First-principles data

1. orthorhombic TiNiGe (Pnma, orthorhombic), (0 1 0) surface plane, 7.5 Å thick film: DFT (LDA) work function 4.67 eV
2. TaPtS₃Se, isolated sheet: revPBE (remark: doubtful) work function 4.80 eV
3. B2 LiPd, (1 1 0) surface plane, 6.2 Å thick film: DFT-PBE work function 3.95 eV
4. ScPt₃, (111) surface slab, roughly 9 Å in thickness, outermost Sc sites occupied by La: r²SCAN+rVV10 work function 3.13 eV
5. W2MoSi6 (Fmmm), (001) surface, 13.6 Å film: DFT-PBEsol work function 4.40 eV
6. orthorhombic Ru₂Ir (Immm, orthorhombic), (1 0 0) surface plane, 6.8 Å thick film: DFT-PBE work function 4.43 eV
7. CoFe, (001) surface slab, roughly 8 Å in thickness, a {110} face of the cubic parent, outermost iron substituted with manganese: DFT-r2SCAN work function 4.59 eV
8. orthorhombic HfZr₂N₃ (Immm, orthorhombic), (0 0 1) surface plane, 4.8 Å thick film: vdW-DF-cx work function 2.67 eV
9. hexagonal CdPb (P-6m2, hexagonal), (11-20) surface plane, 6.8 Å thick film: DFT-PBEsol work function 3.78 eV
10. orthorhombic TiNbP₂ (Imm2, orthorhombic), (1 0 0) surface plane, 6.6 Å thick film: DFT-PBEsol work function 4.65 eV
11. monoclinic VSnS₂Se₂ (C2/m, monoclinic), isolated sheet, 1L nanosheet: PBE+D3(BJ) work function 5.56 eV
12. Hf₂Te₃S₃, isolated sheet, in-plane strain εxx = εyy = +1%: DFT-r2SCAN work function 4.85 eV
13. fcc Ir (Fm-3m), (111) surface, 4.5 Å film: BLYP work function 5.12 eV; vs lab value: work function = 5.76 eV (fcc, single crystal, (111) face, field emission retarding potential)
14. AgInSe2 (P4/nmm), (100) surface, 3.9 Å film: PBE+D3(BJ) work function 4.30 eV
15. YIn₃, (111) surface slab, ~10 Å thick: WC work function 3.81 eV
16. indium bismuthide, (100) surface slab, roughly 10 Å in thickness, outermost Bi sites occupied by P: DFT (LDA) work function 4.54 eV
17. monoclinic MnFe₂Ni₃ (P2/m, monoclinic), (0 0 1) surface plane, 12.2 Å thick film: DFT-PBEsol work function 5.01 eV
18. tetragonal ThPt₂Si₂ (P4/nmm, tetragonal), (1 0 0) surface plane, 6.4 Å thick film: DFT-PBEsol work function 4.23 eV
19. hafnium diboride, (11-20) surface slab, ~8 Å thick: DFT-r2SCAN work function 4.32 eV
20. orthorhombic MnFeSSe (Pmm2, orthorhombic), isolated sheet, 2-layer stack: DFT (LDA) (remark: doubtful: the cells may be in different spin or electronic states, so their differences needn't come from the stated change) work function 4.83 eV
21. PdAuSn2, (10-10) film, about 15 Å thick, with Sb for the outermost Sn: DFT-PBE work function 4.60 eV
22. WSiC2 (P3m1), (11-20) surface, 4.6 Å film: DFT (LDA) work function 4.63 eV
23. rhombohedral MnFe₃ (R-3m, rhombohedral), (11-20) surface plane, 4.8 Å thick film: DFT-PBEsol (remark: doubtful) work function 4.63 eV
24. Ru2ZnSi (P4/mmm), (110) surface, 8.2 Å film: DFT-PBE work function 4.71 eV
25. trigonal WMo₂ (P-3m1, trigonal), (10-10) surface plane, 11.5 Å thick film: DFT (LDA) work function 4.00 eV
26. TaWN2 (P3m1), (11-20) surface, 9.1 Å film: DFT-PBE work function 4.22 eV
27. hexagonal LiZn₃ (P6₃/mmc, hexagonal), (0001) surface plane, 6.4 Å thick film: DFT-PBEsol work function 4.25 eV
28. δ-NbNi₃, (1 0 0) surface plane, 4.3 Å thick film: DFT (LDA) work function 4.86 eV
29. NiSi₂P₃, (010) surface slab, thickness ≈ 11 Å, indices referred to the ordered cell: rev-vdW-DF2 work function 5.70 eV
30. molybdenum, (0 0 1) surface plane, 11.1 Å thick film: DFT-PBE work function 3.89 eV; vs lab value: work function = 4.5 eV (single crystal, (001) face, thermionic emission)
31. trigonal PtCu₅ (P-3m1, trigonal), (10-10) surface plane, 9.1 Å thick film: DFT-PBEsol work function 4.79 eV
32. tetragonal Cr₂Tl (I4/mmm, tetragonal), (1 0 0) surface plane, 6.1 Å thick film: DFT-r2SCAN (remark: doubtful) work function 4.41 eV